Calculations on Cs₂ScInF₆ [Fm-3m] with r²SCAN yield a magnetic moment of 0.0 μ_B/atom.

Calculations on LuWB₄ [Cmmm] with r²SCAN yield a magnetic moment of 0.0 μ_B/atom.

With r²SCAN+rVV10, we obtain for CrOBr [Pmmn] (remark: the magnetic order is undecided) a magnetic moment of 1.0 μ_B/atom.

With HSE06+D3, we obtain for SrIF [P4/nmm] a magnetic moment of 0.0 μ_B/atom.

Calculations on LiY₄RhSi₄ [P2₁/m] with r²SCAN yield a magnetic moment of 0.1 μ_B/atom.

Calculations on Na₃IrH₄ [I4/mmm] with r²SCAN yield a magnetic moment of 0.0 μ_B/atom.

With PBE, we obtain for CrNiSb [F-43m] a magnetic moment of 1.0 μ_B/atom.

With HSE06, we obtain for Mg₄Mn₂TiO₈ [I4/mmm] a magnetic moment of 0.0 μ_B/atom.

With r²SCAN, we obtain for AgFeF₄ [R3] a magnetic moment of 0.0 μ_B/atom.

With PBE, we obtain for K₂SnF₆ [P4₂/mnm] a magnetic moment of 0.0 μ_B/atom.

With r²SCAN, we obtain for Na₃NbS₄ [P-43m] a magnetic moment of 0.0 μ_B/atom.

With r²SCAN+rVV10, we obtain for NaGdTe₂ [R-3m] a magnetic moment of 0.0 μ_B/atom.

With r²SCAN, we obtain for Ba2OsO5 [P4/mmm] a magnetic moment of 0.0 μ_B/atom.

Calculations on Al2V3Mo7O18 [P1] with HSE06 yield a magnetic moment of 0.0 μ_B/atom.

With r²SCAN, we obtain for TlCuTiS3 [Pnma] a magnetic moment of 0.0 μ_B/atom.

Calculations on K₂AgPtO₄ [Cmmm] with r²SCAN yield a magnetic moment of 0.0 μ_B/atom.

Calculations on La₂AlGe₂ [Cmcm] with r²SCAN (remark: the magnetic order is undecided) yield a magnetic moment of 0.1 μ_B/atom.

With r²SCAN, we obtain for LuPaAs₂ [P4/nmm] (remark: the magnetic order is undecided) a magnetic moment of 0.0 μ_B/atom.

Calculations on LaF₃ [P6₃/mmc] with r²SCAN+rVV10 yield a magnetic moment of 0.0 μ_B/atom.

With r²SCAN+rVV10, we obtain for BaSrTe₄ [I422] a magnetic moment of 0.0 μ_B/atom.

With r²SCAN, we obtain for Ti2SnB [P-6m2] (remark: the magnetic order is undecided) a magnetic moment of 0.1 μ_B/atom.

With r²SCAN+U+rVV10, we obtain for Cr(OH)₂F·H₂O [P2₁] (remark: the magnetic order is undecided) a magnetic moment of 0.3 μ_B/atom.

With HSE06, we obtain for Cs₆K₂₀NaF₂₇ [Fm-3m] a magnetic moment of 0.0 μ_B/atom.

With r²SCAN, we obtain for MnGaSiN₃ [Cc] (remark: the magnetic order is undecided) a magnetic moment of 0.0 μ_B/atom.